DFT results

[GGA-PBE] ZnSiN₂ in P3m1 (remark: doubtful: it includes the strain energy of another functional's geometry): enthalpy of formation = -0.47 eV per atom
[GGA-PBEsol] bcc Fe, Nᵢ[0] center, relative to the pure elements, supercell of 32 atoms: E_f = 0.12 eV
[GGA-PBEsol] ordered Ba₀.₅Sr₀.₅TiO₃ in P4/mmm (remark: doubtful): reciprocal of the direction-averaged inverse hole effective mass = 1.108 m0
[MACE-MPA-0 (machine-learned potential)] NiCu₄ in R3̄m (remark: without LO-TO splitting): highest optical phonon frequency at Γ = 247 cm-1
[r2SCAN meta-GGA] ordered Ge₀.₅Si₀.₅O₂ in C2, (001) facet, t_film = 6.3 Å: E_vac − E_VBM = 8.35 eV
[MACE-MPA-0 (machine-learned potential)] Pb₂Si₂Ge₃C in Fmm2: enthalpy of formation = 0.35 eV per atom
[HSE06@PBE] KYS₂ in R3̄m, (112̄0) facet, t_film = 8.1 Å: calculated direct gap Eg,dir = 3.680 eV
[r2SCAN meta-GGA] SnTe in R-3m, sheet, 1 layer: EA = 3.82 eV [experiment: SnTe (cubic, Fm-3m): electron affinity 4.5 eV (298 K)]
[GGA-PBE] GaAl₂P₃ in P3m1, (112̄0) facet, t_film = 7.7 Å: E_vac − E_VBM = 5.64 eV
[r2SCAN meta-GGA] InN, (101̄0) facet, t_film = 6.1 Å: EA = 4.49 eV [experiment: InN (P63mc): electron affinity 5.8 eV]
[GGA-PBE] CsBa₂PI₂ in P6̄m2, Te_I center, sublattice concentration 1/8: total magnetization of the cell = 1 Bohr magnetons, maximum spin magnetic moment on a single atom = 0.169 Bohr magnetons
[PBE0@PBE] zincblende GaN in F4̄3m, (110) facet, t_film = 6.4 Å: calculated band gap = 3.50 eV [experiment: bulk GaN (zincblende, F-43m): band gap 3.3 eV (0 K, direct)]
[r2SCAN meta-GGA] InGaAl4P4As2 in C2, S substituting for As, 1 in 6: a = 5.603 angstrom, unit-cell edge length b = 16.77 angstrom, lattice constant c = 5.595 angstrom, average distance from the dopant site to its 4 nearest neighbors = 2.495 angstrom, volume change per atom = -0.670 %
[GGA-PBE] alpha-LiSiNO, Li_Si[0] center, 32 atoms/cell: calculated widest band gap in the vicinity of the Fermi level = 4.721 eV, calculated occupied-unoccupied gap = 0.169 eV
[LAK] Sn2GeSiO8 in Pmmm (remark: doubtful: it includes the strain energy of another functional's geometry): enthalpy of formation = -2.01 eV per atom
[GGA-PBEsol] Pt2Bi3Sb in R-3: C33 = 143.4 GPa, C44 = 46.49 GPa
[SevenNet-l3i5 (machine-learned potential)] HfTiN₂O in Cc: Debye temperature from elastic wave velocities = 485.1 K
[MACE-MPA-0+D3(BJ) (machine-learned potential)] CdMnSe₂ in R3m, (112̄0) facet, t_film = 8.6 Å: γ_surf = 0.55 J m-2
[PET-OMAD-S (machine-learned potential)] SnSi₂Ge₃ in P3m1: C44 = 26.75 GPa, polycrystalline Poisson's ratio ν (Hill average) = 0.285, HV (empirical estimate) = 4.854 GPa, polycrystalline longitudinal elastic wave velocity vl = 4.808 km/s, transverse elastic wave velocity in the polycrystal = 2.636 km/s, Debye temperature from elastic wave velocities = 305.5 K
[PET-OMat-S+D3(BJ) (machine-learned potential)] tetradymite-type Sb2SeTe2 in R-3m, sheet, 2 layers: energy of cleavage = 0.39 J m-2
[r2SCAN meta-GGA] Sb₄SeS₃I₄ in Pm: reciprocal of the direction-averaged inverse hole effective mass = 0.806 m0
[GGA-PBEsol] C11b MoSi₂, V_Mo[0] center, Si-rich case, periodic cell with 27 atoms: E_f = 2.20 eV
[PBEsol+D3(BJ)] CsK3I2Br2 in I4/mmm: enthalpy of formation = -1.88 eV per atom
[GGA-PBEsol] Ba₄Ta₂O₉ in P6₃/m, V_Ba[0] center (site 3 of 3), 30 atoms/cell: total magnetization of the cell = 1.992 Bohr magnetons, maximum spin magnetic moment on a single atom = 0.192 Bohr magnetons
[PW91] Ir₂GaPb in P6̄m2, (112̄0) facet, t_film = 7.9 Å: workfunction = 4.82 eV
[GGA-PBE] LaB₁₂ in Fm3̄m, N_B center, 8.33% N-doped: N(E) within ~0.4 eV of EF = 0.113 states/eV per atom
[GGA-PBEsol] ZrTi5N6 in C2/m, (100) surface, 12.8 Å film: N(E) within ~0.2 eV of EF = 0.421 states/eV per atom
[GGA-PBE] PtPdNi₂Si₄ in Pm, Ni_Pd[0] center, 32 atoms/cell: N(E) within ~0.4 eV of EF = 0.310 states/eV per atom
[PBE+D3(BJ)] ZrSeTe in P-6m2, neutral Se vacancy, 24-atom cell: mean radial shift ⟨Δr⟩ of the defect's first neighbours (negative if inward) = 0.296 angstrom, maximum host-atom displacement = 0.989 angstrom
[PET-OMat-S (machine-learned potential)] GeSi₈C₃ in P3m1, V_C[0] center (site 2 of 3), relative to the pure elements, supercell of 36 atoms: E_f = -2.63 eV
[DFT-LDA] CdHgZn2S4 in R3m: calculated widest band gap in the vicinity of the Fermi level = 0.728 eV, calculated occupied-unoccupied gap = 0.728 eV
[GGA-PBEsol] TaFe₃ in Fm3̄m: enthalpy of mixing ΔH_mix with respect to pure Im3̄m tantalum and Im3̄m iron = -129.5 meV atom⁻¹, polycrystalline Poisson's ratio ν (Hill average) = 0.328, polycrystalline longitudinal elastic wave velocity vl = 5.578 km/s, transverse elastic wave velocity in the polycrystal = 2.820 km/s, Debye temperature from elastic wave velocities = 407.7 K